Simulation summary

formula & system & functional & remark & result \\
\hline
a free-standing (010) film of 8 cation layers cut from antipolar orthorhombic (Pbca) Hf0.5Zr0.5O2 & indexed on a 10.0 × 5.2 × 5.1 Å cell, Hf and Zr in alternate planes, bare & r2SCAN+rVV10 & this method missed its lab check & interlayer relaxation between cation layers 7 and 8 relative to the bulk (numbered from the surface with the higher vacuum level) -2.5 % \\
T-phase (P42/nmc) ZrO$_2$ (100) film with 8 layers of metal ions and vacuum on both sides & indexing cell 3.6 Å × 3.6 Å × 5.2 Å, HF uptake of 3 per 37 Å² per side & r2SCAN+rVV10 & not checked against measurements; it may have no barrier to the lower form; sensitive to the arrangement of H; only metastable & interlayer relaxation between cation layers 7 and 8 relative to the bulk (numbered from the surface with the higher vacuum level) -5.6 % \\
freestanding (101)-oriented HfO$_2$ thin film 8 cation layers thick, cut from the ferroelectric orthorhombic Pca2_1 phase & c as the polar axis, 2 O removed from each side per 36 Å² cell, 2 F added for every O removed & r2SCAN+rVV10 & not checked against measurements; it may have no barrier to the lower form; only metastable & cation interlayer relaxation Δd_7,8 vs. bulk (counted from the P+ surface) -4.5 % \\